Compound & Space group & Functional & Result \\
\hline
BaCuDyTe₃ & Cmcm, orthorhombic & r²SCAN+rVV10, quasi-harmonic to first order & mean linear thermal expansion from 300 to 1000 K by r2SCAN 15.2 10⁻⁶/K; thermal pressure coefficient at 300 K by r2SCAN 1.87 MPa/K; mean Grüneisen parameter at 300 K by r2SCAN 1.42; mean linear thermal expansion at 300 K by r2SCAN 15.0 10⁻⁶/K \\
Mg2CdSeS2 & Cmc21 & r²SCAN+rVV10, quasi-harmonic to first order & mean linear thermal expansion from 300 to 1000 K by r2SCAN 5.6 10⁻⁶/K; thermal pressure coefficient at 300 K by r2SCAN 0.81 MPa/K; mean Grüneisen parameter at 300 K by r2SCAN 0.53; mean linear thermal expansion at 300 K by r2SCAN 4.7 10⁻⁶/K \\
chalcopyrite copper aluminum diselenide & I4̄2d, tetragonal & r²SCAN+rVV10, quasi-harmonic to first order & mean linear thermal expansion from 300 to 1000 K by r2SCAN 8.4 10⁻⁶/K; thermal pressure coefficient at 300 K by r2SCAN 1.70 MPa/K; mean Grüneisen parameter at 300 K by r2SCAN 0.96; mean linear thermal expansion at 300 K by r2SCAN 7.7 10⁻⁶/K; thermal expansion along a at 300 K by r2SCAN 9.2 10⁻⁶/K; thermal expansion along b at 300 K by r2SCAN 9.2 10⁻⁶/K \\
ordered Mg₀.₂₅Cd₀.₅Zn₀.₂₅Te & I4̄, tetragonal & r²SCAN+rVV10, quasi-harmonic to first order & mean linear thermal expansion from 300 to 1000 K by r2SCAN 6.2 10⁻⁶/K; thermal pressure coefficient at 300 K by r2SCAN 0.75 MPa/K; mean Grüneisen parameter at 300 K by r2SCAN 0.62; mean linear thermal expansion at 300 K by r2SCAN 5.8 10⁻⁶/K; thermal expansion along a at 300 K by r2SCAN 5.6 10⁻⁶/K; thermal expansion along b at 300 K by r2SCAN 5.6 10⁻⁶/K \\
Zn3BeS4 & R3m & r²SCAN+rVV10, quasi-harmonic to first order & mean linear thermal expansion from 300 to 1000 K by r2SCAN 8.0 10⁻⁶/K; thermal pressure coefficient at 300 K by r2SCAN 1.71 MPa/K; mean Grüneisen parameter at 300 K by r2SCAN 0.87; mean linear thermal expansion at 300 K by r2SCAN 6.9 10⁻⁶/K \\